Relaxed structures from a DFT study of a Si vacancy near the interface of nitrided SiO2 on the polar faces of 4H-SiC

They can include metastable forms and reference structures, such as a clean host or a free molecule. Learned potentials proposed many of the starting structures, and made any amorphous part.

A periodic cell (C83H3N13O62Si121, charge +1, net moment 1 μB), relaxed in r2SCAN:
282
Lattice="11.0972 0 0 -0.4268 11.089 0 -0.4669 -0.38 26.8402" pbc="T T T"
C 8.01 0.724 0.564
C 2.038 2.086 0.715
C 3.291 7.327 0.708
C 0.201 8.001 0.748
C 10.15 2.982 0.788
C 6.349 6.527 0.762
N 5.03 1.398 0.938
C 1.226 5.099 0.862
N 8.382 8.794 0.911
N 7.108 3.623 0.978
N 4.201 4.305 0.978
N 9.262 5.847 1.009
N 5.464 9.6 0.952
N 2.466 10.285 0.972
N 10.516 11.021 0.979
Si 9.748 1.199 1.17
Si 5.044 7.872 1.297
Si 7.162 10.02 1.337
Si 1.601 0.362 1.382
Si 6.701 1.92 1.355
Si 3.776 2.609 1.363
Si 0.791 3.371 1.414
Si 8.782 4.169 1.424
Si 5.849 4.792 1.441
Si 2.957 5.546 1.431
Si 8.05 7.082 1.416
Si 1.993 8.585 1.356
Si 10.001 9.319 1.406
Si 4.171 10.783 1.393
Si -0.15 6.281 1.479
C 6.78 1.835 3.237
C 4.99 7.782 3.209
C 1.944 8.536 3.247
C 1.541 0.399 3.257
C 3.733 2.593 3.26
C 0.759 3.37 3.279
C 8.857 4.104 3.286
C 5.863 4.822 3.306
C 2.886 5.583 3.297
C -0.119 6.316 3.324
C 7.974 7.04 3.287
C 9.954 9.328 3.345
C 7.317 10.019 3.308
C 4.182 10.741 3.272
Si 6.357 0.124 3.916
Si 3.302 0.879 3.911
Si 0.317 1.674 3.894
Si 8.463 2.386 3.877
Si 5.456 3.084 3.908
Si 2.477 3.844 3.919
Si 10.561 4.593 3.926
Si 7.557 5.321 3.931
Si 4.589 6.065 3.916
Si 1.588 6.806 3.92
Si 9.663 7.533 3.939
Si 6.71 8.277 3.89
Si 3.7 9.017 3.879
Si 0.647 9.77 3.917
C 8.732 10.078 4.024
C 8.813 10.385 5.576
C 6.283 0.124 5.796
C 3.29 0.865 5.791
C 0.293 1.598 5.757
C 8.431 2.328 5.753
C 5.442 3.076 5.787
C 2.45 3.824 5.794
C 10.557 4.561 5.796
C 7.562 5.301 5.803
C 4.581 6.046 5.797
C 1.589 6.785 5.804
C 9.685 7.504 5.807
C 6.686 8.247 5.782
C 3.71 8.995 5.779
C 0.72 9.73 5.792
Si 9.682 1.049 6.319
Si 1.583 0.357 6.403
Si 6.714 1.841 6.415
Si 3.732 2.591 6.417
Si 0.737 3.331 6.409
Si 8.847 4.07 6.404
Si 5.855 4.808 6.428
Si 2.877 5.553 6.423
Si -0.123 6.29 6.422
Si 7.977 7.025 6.435
Si 4.988 7.765 6.428
Si 2.008 8.505 6.432
Si 10.108 9.227 6.4
Si 7.126 9.963 6.394
Si 4.143 10.717 6.42
C 9.685 1.059 8.218
C 1.583 0.355 8.274
C 6.715 1.848 8.297
C 3.736 2.591 8.288
C 0.737 3.317 8.28
C 8.831 4.065 8.269
C 5.85 4.805 8.31
C 2.878 5.547 8.296
C -0.131 6.291 8.29
C 7.981 7.022 8.317
C 4.99 7.761 8.313
C 2.005 8.499 8.322
C 10.11 9.244 8.291
C 7.135 9.973 8.286
C 4.141 10.714 8.309
Si 10.093 2.804 8.844
Si -0.119 -0.127 8.925
Si 7.989 0.606 8.923
Si 5.002 1.353 8.939
Si 2.038 2.065 8.89
Si 7.134 3.576 8.937
Si 1.164 5.079 8.896
Si 9.271 5.784 8.937
Si 8.412 8.752 8.942
Si 5.422 9.479 8.945
Si 4.146 4.314 8.954
Si 6.271 6.53 8.952
Si 3.286 7.265 8.965
Si 0.29 8.007 8.951
Si 2.431 10.223 8.958
C 2.047 2.054 10.747
C 10.087 2.811 10.697
C -0.109 -0.113 10.829
C 7.991 0.617 10.82
C 4.996 1.353 10.83
C 7.14 3.582 10.826
C 1.166 5.09 10.752
C 9.273 5.782 10.834
C 6.275 6.53 10.842
C 8.415 8.763 10.832
C 5.417 9.471 10.842
C 4.148 4.315 10.858
C 3.279 7.257 10.866
C 0.278 8.004 10.857
C 2.425 10.217 10.865
Si 0.731 3.316 11.152
Si 9.71 1.125 11.435
Si 6.703 1.857 11.442
Si 8.868 4.044 11.437
Si 7.991 7.032 11.443
Si 1.59 0.381 11.505
Si 3.707 2.587 11.467
Si 5.867 4.807 11.485
Si 2.845 5.526 11.498
Si -0.12 6.261 11.494
Si 4.987 7.738 11.499
Si 1.984 8.482 11.493
Si 10.118 9.267 11.48
Si 7.121 9.985 11.458
Si 4.143 10.714 11.466
C 0.731 3.314 12.877
C 9.726 1.157 13.332
C 6.686 1.871 13.31
C 8 7.045 13.305
C 7.111 9.997 13.344
C 3.69 2.598 13.374
C 8.903 4.036 13.354
C 5.907 4.82 13.396
C 2.826 5.49 13.433
C -0.127 6.24 13.447
C 4.969 7.712 13.417
C 1.968 8.473 13.376
C 10.114 9.301 13.387
C 4.139 10.701 13.355
C 1.593 0.404 13.493
Si 0.358 1.825 13.903
Si 8.408 2.345 13.927
Si 2.212 3.722 13.894
Si -0.374 4.37 13.906
Si 7.666 5.318 13.931
Si 3.684 8.972 13.935
Si 6.257 0.149 13.954
Si 3.336 0.876 14.013
Si 5.425 3.117 13.996
Si 9.678 7.572 13.965
Si 6.7 8.251 13.977
Si 8.805 10.541 13.95
Si 4.554 5.953 14.06
Si 1.568 6.721 14.094
Si 0.719 9.733 14.077
C 0.734 3.286 15.199
O 7.961 5.44 15.544
H 6.712 8.246 15.458
O 3.642 0.961 15.637
O 8.394 2.183 15.566
O 3.489 8.936 15.558
O 8.557 10.73 15.586
N 6.304 0.403 15.698
O 4.559 5.678 15.7
N 9.507 7.77 15.677
N 5.38 3.099 15.757
N 0.737 9.423 15.825
N 1.635 6.789 15.872
Si 7.928 0.749 16.201
Si 5.06 1.46 16.303
H 0.719 3.261 16.288
Si 2.136 8.433 16.302
Si 8.991 6.313 16.442
Si 5.018 4.495 16.738
O 10.364 5.44 16.715
Si -0.622 8.775 16.708
Si 0.615 6.254 17.194
O 6.126 5.175 17.723
O 0.033 7.685 17.734
O 7.925 0.873 17.779
O 3.917 3.935 17.832
O 8.226 6.768 17.762
O 2.598 8.418 17.829
O 9.76 9.691 17.837
O 4.908 1.519 17.92
Si 6.873 6.357 18.531
O 1.16 5.663 18.628
O 5.957 7.686 18.693
O 0.273 0.66 18.835
Si 3.994 2.595 18.755
O 2.51 1.999 18.963
Si 10.007 10.475 19.225
Si 7.622 0.392 19.282
O 6.024 10.353 19.328
Si 2.469 8.863 19.361
O 2.07 10.43 19.364
Si 1.72 0.748 19.565
Si 5.533 8.849 19.741
O 8.999 -0.241 19.803
O 7.427 5.834 19.952
Si 0.677 6.396 20.036
O 3.946 8.789 20.003
O 7.41 1.741 20.146
O 10.135 6.238 20.123
O 1.431 7.852 20.103
O 4.618 2.817 20.223
O -0.379 9.815 20.567
Si 8.802 5.538 20.754
O 8.925 3.909 20.861
O 6.225 8.466 21.148
O 1.427 0.87 21.171
Si 7.916 2.728 21.338
O 1.171 5.687 21.419
Si 5.122 2.643 21.742
Si 0.213 10.684 21.826
O 6.545 3.405 21.905
O 5.429 1.102 22.172
O 8.578 6.139 22.234
O 7.583 10.455 22.172
O 8.65 1.864 22.506
Si 6.599 9.227 22.503
O 10.53 0.063 22.773
O 3.981 3.161 22.754
O 1.261 9.921 22.809
Si 8.976 0.353 22.99
Si 1.295 5.826 23.016
O 5.304 9.828 23.262
Si 5.274 0.257 23.538
Si 7.723 6.633 23.489
O 2.379 6.944 23.454
O 7.339 8.188 23.451
O 1.816 4.409 23.574
O 6.381 5.74 23.67
O -0.074 6.211 23.784
O 3.716 0.251 23.892
Si 3.18 3.7 24.036
Si 2.032 10.378 24.162
O 8.643 0.049 24.573
O 6.141 0.885 24.791
O 4.187 4.717 24.794
Si 5.295 5.888 24.843
O 8.618 6.558 24.818
O 4.594 7.352 24.768
Si 2.993 7.554 24.809
O 2.569 9.087 24.952
O 1.498 0.152 25.137
O 2.656 2.562 25.07
Si 10.115 6.117 25.117
O -0.047 2.194 25.21
O 8.273 2.41 25.353
Si 7.61 0.901 25.488
O 9.996 4.52 25.47
Si 1.435 1.68 25.671
Si 9.744 2.963 25.793
O 2.493 6.744 26.14
O 6.141 5.855 26.219
O -0.36 7.231 26.172
H 0.805 4.733 26.612

A periodic cell (C83H3N13O62Si121, charge +2), relaxed in r2SCAN:
282
Lattice="11.0972 0 0 -0.4268 11.089 0 -0.4669 -0.38 26.8402" pbc="T T T"
C 8.007 0.72 0.55
C 2.037 2.086 0.711
C 3.29 7.33 0.705
C 0.2 8.002 0.744
C 10.151 2.977 0.78
C 6.348 6.521 0.756
N 5.031 1.398 0.938
C 1.225 5.099 0.861
N 8.38 8.786 0.897
N 7.108 3.619 0.978
N 4.199 4.304 0.977
N 9.261 5.841 1.012
N 5.474 9.603 0.956
N 2.471 10.287 0.975
N 10.515 11.012 0.971
Si 9.748 1.192 1.108
Si 6.701 1.918 1.348
Si 5.047 7.87 1.284
Si 7.17 10.019 1.302
Si 1.608 0.364 1.374
Si 3.774 2.609 1.357
Si 0.791 3.369 1.408
Si 8.781 4.161 1.418
Si 5.846 4.789 1.435
Si 2.957 5.546 1.426
Si 8.048 7.072 1.403
Si 1.995 8.587 1.352
Si 9.993 9.318 1.38
Si 4.174 10.787 1.39
Si -0.15 6.281 1.469
C 6.785 1.827 3.233
C 4.997 7.792 3.204
C 1.939 8.54 3.246
C 1.537 0.399 3.253
C 3.731 2.592 3.256
C 0.756 3.374 3.275
C 8.858 4.101 3.283
C 5.863 4.819 3.302
C 2.887 5.588 3.294
C -0.121 6.331 3.32
C 7.975 7.043 3.283
C 7.364 10.044 3.318
C 4.188 10.741 3.271
C 9.924 9.376 3.35
Si 6.351 0.131 3.931
Si 3.304 0.881 3.912
Si 0.321 1.677 3.899
Si 8.46 2.387 3.884
Si 5.452 3.082 3.908
Si 2.478 3.846 3.918
Si 10.559 4.595 3.927
Si 7.554 5.313 3.93
Si 4.59 6.063 3.917
Si 1.592 6.81 3.923
Si 6.705 8.251 3.906
Si 3.699 9.023 3.882
Si 0.659 9.777 3.932
Si 9.654 7.512 3.952
C 8.727 10.057 4.027
C 8.806 10.361 5.527
C 6.274 0.129 5.8
C 3.288 0.866 5.79
C 0.292 1.591 5.758
C 8.427 2.322 5.755
C 5.442 3.076 5.785
C 2.449 3.822 5.791
C 10.556 4.56 5.794
C 7.563 5.301 5.8
C 4.581 6.045 5.795
C 1.59 6.785 5.803
C 9.686 7.504 5.807
C 6.685 8.246 5.783
C 3.711 8.995 5.779
C 0.729 9.731 5.796
Si 9.685 1.066 6.331
Si 1.588 0.358 6.414
Si 6.708 1.845 6.426
Si 3.731 2.591 6.421
Si 0.738 3.333 6.414
Si 8.848 4.071 6.411
Si 5.854 4.808 6.433
Si 2.877 5.551 6.427
Si -0.117 6.286 6.429
Si 7.977 7.021 6.447
Si 4.982 7.761 6.436
Si 2.014 8.501 6.441
Si 10.13 9.223 6.403
Si 7.103 9.968 6.396
Si 4.135 10.718 6.429
C 9.683 1.052 8.213
C 1.584 0.354 8.277
C 6.714 1.848 8.299
C 3.736 2.59 8.288
C 0.737 3.316 8.277
C 8.831 4.064 8.268
C 5.85 4.804 8.309
C 2.878 5.546 8.295
C -0.131 6.29 8.289
C 7.981 7.021 8.318
C 4.99 7.76 8.312
C 2.006 8.498 8.324
C 10.108 9.247 8.283
C 7.138 9.974 8.277
C 4.14 10.714 8.31
Si 10.095 2.806 8.847
Si 7.986 0.606 8.929
Si 5 1.353 8.947
Si 2.039 2.065 8.896
Si 7.133 3.577 8.943
Si 1.166 5.078 8.901
Si 9.272 5.782 8.944
Si 8.412 8.75 8.945
Si 5.42 9.478 8.948
Si -0.542 10.961 8.932
Si 4.146 4.313 8.96
Si 6.27 6.528 8.958
Si 3.286 7.263 8.972
Si 0.292 8.005 8.956
Si 2.431 10.222 8.966
C 2.047 2.054 10.748
C 10.087 2.808 10.695
C -0.109 -0.114 10.829
C 7.991 0.615 10.819
C 4.995 1.353 10.831
C 7.14 3.582 10.827
C 1.166 5.089 10.752
C 9.274 5.781 10.834
C 6.275 6.529 10.842
C 8.415 8.763 10.829
C 5.418 9.471 10.84
C 4.148 4.314 10.858
C 3.279 7.256 10.866
C 0.277 8.004 10.855
C 2.425 10.216 10.866
Si 0.732 3.316 11.156
Si 9.71 1.123 11.44
Si 6.702 1.857 11.447
Si 8.868 4.043 11.442
Si 7.991 7.03 11.447
Si 1.59 0.381 11.511
Si 3.707 2.587 11.473
Si 5.867 4.806 11.49
Si 2.845 5.525 11.504
Si -0.12 6.26 11.5
Si 4.987 7.737 11.503
Si 1.984 8.482 11.498
Si 10.118 9.266 11.484
Si 7.121 9.984 11.462
Si 4.143 10.713 11.471
C 0.73 3.313 12.878
C 9.726 1.156 13.332
C 6.686 1.87 13.31
C 8.001 7.045 13.305
C 7.111 9.996 13.343
C 3.69 2.598 13.374
C 8.904 4.035 13.354
C 5.907 4.819 13.395
C 2.825 5.489 13.433
C -0.127 6.24 13.447
C 4.97 7.712 13.416
C 1.967 8.473 13.375
C 10.113 9.3 13.387
C 4.139 10.7 13.355
C 1.593 0.403 13.493
Si 0.358 1.824 13.906
Si 8.408 2.345 13.93
Si 2.212 3.721 13.897
Si -0.374 4.369 13.911
Si 7.666 5.317 13.933
Si 3.684 8.971 13.937
Si 6.257 0.148 13.958
Si 3.336 0.875 14.016
Si 5.425 3.117 14
Si 9.678 7.572 13.969
Si 6.7 8.251 13.98
Si 8.805 10.54 13.954
Si 4.554 5.952 14.062
Si 1.568 6.72 14.097
Si 0.719 9.731 14.081
C 0.734 3.285 15.2
O 7.961 5.44 15.544
H 6.711 8.246 15.46
O 3.643 0.96 15.638
O 8.395 2.182 15.566
O 3.488 8.935 15.557
O 8.556 10.73 15.585
N 6.305 0.404 15.699
O 4.56 5.679 15.699
N 9.505 7.77 15.677
N 5.38 3.099 15.757
N 0.737 9.421 15.824
N 1.636 6.789 15.871
Si 7.928 0.748 16.204
Si 5.06 1.46 16.306
H 0.72 3.26 16.289
Si 2.136 8.432 16.306
Si 8.991 6.312 16.444
Si 5.018 4.496 16.741
O 10.366 5.439 16.708
Si -0.624 8.775 16.71
Si 0.616 6.252 17.194
O 6.126 5.175 17.723
O 0.033 7.684 17.732
O 7.925 0.874 17.782
O 3.912 3.936 17.827
O 8.228 6.766 17.763
O 2.6 8.415 17.83
O 9.759 9.693 17.835
O 4.906 1.522 17.922
Si 6.873 6.357 18.533
O 1.161 5.662 18.627
O 5.957 7.687 18.692
O 0.273 0.66 18.839
Si 3.991 2.6 18.754
O 2.51 2.001 18.968
Si 10.006 10.476 19.225
Si 7.622 0.392 19.285
O 6.024 10.354 19.331
Si 2.471 8.863 19.362
O 2.07 10.428 19.361
Si 1.722 0.747 19.566
Si 5.532 8.848 19.74
O 9 -0.241 19.806
O 7.427 5.836 19.954
Si 0.68 6.396 20.034
O 3.946 8.79 20.006
O 10.139 6.239 20.125
O 1.432 7.852 20.103
O 7.409 1.741 20.15
O 4.619 2.831 20.22
O -0.38 9.81 20.566
Si 8.804 5.54 20.752
O 8.926 3.911 20.862
O 6.223 8.464 21.148
O 1.433 0.862 21.175
Si 7.917 2.731 21.336
O 1.177 5.687 21.417
Si 5.122 2.647 21.736
Si 0.214 10.677 21.822
O 6.547 3.402 21.913
O 5.417 1.101 22.16
O 8.582 6.141 22.235
O 7.576 10.46 22.172
O 8.655 1.868 22.508
Si 6.595 9.228 22.499
O 10.532 0.058 22.773
O 3.984 3.164 22.756
O 1.255 9.911 22.813
Si 8.98 0.354 22.978
Si 1.302 5.827 23.01
O 5.302 9.829 23.265
Si 5.263 0.257 23.524
Si 7.722 6.639 23.481
O 2.393 6.941 23.456
O 7.339 8.195 23.454
O 1.814 4.412 23.582
O 6.378 5.749 23.668
O -0.065 6.221 23.785
O 3.709 0.248 23.895
Si 3.182 3.703 24.033
Si 2.027 10.373 24.16
O 8.647 0.059 24.569
O 6.13 0.895 24.78
O 4.186 4.719 24.8
Si 5.296 5.887 24.842
O 8.616 6.56 24.816
O 4.595 7.354 24.804
Si 2.993 7.555 24.811
O 2.564 9.086 24.962
O 1.497 0.148 25.142
O 2.659 2.565 25.073
Si 10.115 6.125 25.104
O -0.047 2.195 25.207
O 8.267 2.422 25.352
Si 7.601 0.913 25.457
O 10 4.529 25.475
Si 1.437 1.679 25.658
Si 9.744 2.97 25.776
O 2.48 6.746 26.143
O 6.149 5.84 26.22
O -0.367 7.238 26.172
H 0.802 4.735 26.611

A periodic cell (C83H3N13O62Si121, charge +3, net moment 1 μB), relaxed in r2SCAN:
282
Lattice="11.0972 0 0 -0.4268 11.089 0 -0.4669 -0.38 26.8402" pbc="T T T"
C 7.981 0.705 0.501
C 2.022 2.067 0.704
C 6.335 6.509 0.741
C 3.276 7.298 0.694
C 0.204 7.946 0.684
C 10.119 2.921 0.796
N 8.37 8.775 0.84
N 5.001 1.385 0.918
C 1.199 5.06 0.879
N 5.435 9.578 0.892
N 2.465 10.258 0.948
N 10.554 10.97 0.855
N 7.084 3.607 0.967
N 4.18 4.293 0.976
N 9.241 5.808 1.016
Si 7.126 10.018 1.144
Si 9.722 1.112 1.226
Si 10.022 9.31 1.215
Si 1.596 0.337 1.329
Si 6.671 1.908 1.322
Si 3.746 2.598 1.345
Si 5.029 7.85 1.266
Si 1.988 8.564 1.323
Si 0.754 3.325 1.418
Si 8.765 4.118 1.419
Si 5.829 4.778 1.424
Si 2.932 5.522 1.423
Si 8.038 7.054 1.377
Si 4.15 10.774 1.355
Si -0.174 6.25 1.464
C 1.589 0.39 3.233
C 9.622 0.896 3.218
C 6.698 1.863 3.226
C 5.002 7.808 3.194
C 1.926 8.531 3.229
C 7.363 10.092 3.204
C 4.188 10.735 3.248
C 3.702 2.598 3.253
C 0.701 3.314 3.295
C 8.828 4.036 3.296
C 5.843 4.831 3.298
C 2.861 5.578 3.299
C -0.16 6.339 3.322
C 7.965 7.04 3.263
C 9.92 9.435 3.25
C 8.822 10.495 3.36
Si 6.746 8.318 3.841
Si 6.345 0.154 3.856
Si 3.306 0.878 3.884
Si 0.274 1.551 3.87
Si 8.392 2.28 3.87
Si 5.411 3.095 3.892
Si 2.431 3.825 3.91
Si 10.522 4.573 3.917
Si 7.547 5.3 3.912
Si 4.578 6.077 3.9
Si 1.563 6.808 3.903
Si 9.624 7.601 3.894
Si 3.691 9.026 3.852
Si 0.652 9.802 3.862
C 6.315 0.137 5.768
C 3.291 0.877 5.785
C 0.269 1.581 5.775
C 8.412 2.303 5.774
C 5.422 3.092 5.789
C 2.428 3.833 5.799
C 10.532 4.585 5.801
C 7.553 5.316 5.799
C 4.573 6.076 5.791
C 1.57 6.805 5.795
C 9.654 7.592 5.789
C 6.715 8.312 5.76
C 3.69 9.016 5.762
C 0.674 9.771 5.771
Si 1.583 0.386 6.417
Si 6.695 1.864 6.421
Si 3.713 2.606 6.421
Si 0.716 3.346 6.413
Si 8.833 4.077 6.41
Si 5.839 4.828 6.418
Si 2.86 5.571 6.415
Si -0.136 6.324 6.413
Si 7.964 7.047 6.421
Si 4.976 7.798 6.413
Si 1.986 8.52 6.419
Si 4.138 10.727 6.41
Si 9.688 1.126 6.466
Si 10.116 9.265 6.479
Si 7.093 9.996 6.476
C 1.577 0.385 8.301
C 9.682 1.108 8.315
C 6.698 1.864 8.306
C 3.712 2.609 8.307
C 0.72 3.343 8.297
C 8.819 4.084 8.287
C 5.833 4.829 8.303
C 2.858 5.569 8.299
C -0.144 6.32 8.293
C 7.966 7.055 8.307
C 4.982 7.79 8.302
C 1.994 8.527 8.313
C 10.102 9.28 8.333
C 7.127 10.007 8.329
C 4.138 10.734 8.302
Si 4.986 1.373 8.943
Si 2.011 2.105 8.933
Si 10.099 2.858 8.904
Si 7.108 3.599 8.928
Si 1.151 5.092 8.912
Si 9.249 5.816 8.923
Si 6.254 6.552 8.944
Si -0.114 -0.092 8.973
Si 7.973 0.646 8.97
Si 4.13 4.337 8.953
Si 3.275 7.285 8.958
Si 0.291 8.033 8.951
Si 8.399 8.772 8.966
Si 5.4 9.499 8.96
Si 2.428 10.247 8.958
C 4.986 1.369 10.829
C 2.007 2.103 10.825
C 10.089 2.855 10.769
C 7.105 3.603 10.817
C 1.145 5.103 10.795
C 9.25 5.82 10.82
C 6.258 6.554 10.834
C 0.273 8.05 10.849
C 8.403 8.791 10.844
C -0.115 -0.083 10.86
C 7.987 0.647 10.857
C 4.131 4.337 10.855
C 3.267 7.274 10.867
C 5.409 9.491 10.851
C 2.424 10.239 10.86
Si 0.707 3.361 11.305
Si 8.814 4.081 11.391
Si -0.138 6.325 11.437
Si 7.963 7.065 11.441
Si 1.589 0.387 11.524
Si 9.711 1.152 11.481
Si 6.687 1.88 11.456
Si 3.712 2.607 11.471
Si 5.84 4.836 11.482
Si 2.841 5.543 11.516
Si 4.974 7.759 11.506
Si 1.984 8.508 11.493
Si 10.103 9.299 11.493
Si 7.11 10.01 11.479
Si 4.138 10.734 11.473
C 0.674 3.395 13.127
C 6.692 1.896 13.317
C 3.716 2.597 13.348
C 8.816 4.083 13.316
C 7.967 7.08 13.299
C 9.746 1.185 13.384
C 5.873 4.844 13.39
C -0.159 6.342 13.403
C 4.955 7.732 13.421
C 1.962 8.482 13.369
C 10.096 9.337 13.392
C 7.106 10.022 13.358
C 4.145 10.714 13.354
C 1.611 0.385 13.468
C 2.821 5.489 13.462
Si 10.526 4.593 13.617
Si 8.405 2.363 13.947
Si 7.596 5.37 13.924
Si 3.677 8.993 13.94
Si 6.257 0.171 13.97
Si 3.348 0.879 14.014
Si 0.415 1.758 14.008
Si 5.428 3.134 14.004
Si 2.312 3.693 13.987
Si 9.625 7.635 13.963
Si 6.676 8.284 13.992
Si 8.793 10.568 13.978
Si 4.543 5.979 14.083
Si 1.575 6.74 14.092
Si 0.711 9.729 14.083
C 1.362 2.736 15.384
O 7.947 5.435 15.519
H 6.693 8.264 15.47
O 3.657 0.958 15.631
O 8.397 2.219 15.58
O 3.472 8.962 15.556
O 8.556 10.756 15.605
N 6.313 0.429 15.702
O 4.558 5.694 15.713
N 9.479 7.761 15.666
N 5.366 3.115 15.752
N 1.643 6.795 15.849
N 0.714 9.412 15.82
Si 7.929 0.777 16.227
Si 5.063 1.475 16.315
Si 2.126 8.444 16.304
Si 9.019 6.267 16.41
H 1.417 2.68 16.468
O 10.425 5.382 16.536
Si 10.454 8.751 16.714
Si 5.016 4.505 16.757
Si 0.627 6.216 17.158
O 6.144 5.167 17.715
O -0.007 7.619 17.698
O 7.922 0.898 17.797
O 3.911 3.936 17.834
O 8.316 6.647 17.776
O 2.562 8.419 17.824
O 9.744 9.653 17.844
O 4.92 1.534 17.923
Si 6.925 6.322 18.536
O 1.146 5.619 18.589
O 6.061 7.688 18.653
O 0.34 0.59 18.791
Si 4.004 2.601 18.774
O 2.533 1.973 18.975
Si 10.031 10.453 19.223
Si 7.64 0.393 19.304
O 6.062 10.334 19.329
Si 2.501 8.83 19.375
O 2.14 10.403 19.427
Si 1.756 0.711 19.581
Si 5.588 8.817 19.723
O 9.041 -0.206 19.799
O 7.442 5.795 19.961
Si 0.69 6.351 20.021
O 3.997 8.707 19.951
O 10.152 6.202 20.12
O 1.45 7.805 20.079
O 7.411 1.736 20.165
O 4.64 2.846 20.225
O -0.363 9.777 20.556
Si 8.819 5.512 20.769
O 8.943 3.888 20.89
O 6.259 8.424 21.135
O 1.41 0.847 21.171
Si 7.93 2.71 21.363
O 1.202 5.634 21.39
Si 5.136 2.628 21.745
Si 0.214 10.647 21.824
O 6.56 3.378 21.939
O 5.413 1.07 22.129
O 8.587 6.144 22.232
O 7.585 10.43 22.152
O 8.669 1.833 22.515
Si 6.605 9.199 22.491
O 10.531 0.01 22.775
O 3.992 3.127 22.76
O 1.266 9.883 22.798
Si 8.981 0.316 22.983
Si 1.301 5.773 22.99
O 5.297 9.799 23.226
O 2.364 6.907 23.446
Si 5.262 0.228 23.497
Si 7.723 6.621 23.486
O 7.337 8.176 23.467
O 1.822 4.366 23.564
O 6.382 5.725 23.658
O -0.085 6.136 23.741
O 3.711 0.216 23.875
Si 3.186 3.665 24.035
Si 2.03 10.346 24.152
O 8.632 0.016 24.564
O 6.126 0.868 24.746
O 4.188 4.688 24.796
Si 5.291 5.863 24.825
O 8.621 6.526 24.816
O 4.583 7.325 24.767
Si 2.981 7.521 24.794
O 2.554 9.052 24.952
O 1.502 0.123 25.132
O 2.656 2.535 25.076
Si 10.116 6.055 25.077
O -0.06 2.158 25.204
O 8.254 2.388 25.341
Si 7.588 0.883 25.449
O 9.987 4.477 25.488
Si 1.425 1.653 25.651
Si 9.728 2.913 25.793
O 2.487 6.705 26.132
O -0.321 7.165 26.126
O 6.141 5.836 26.206
H 0.77 4.688 26.628
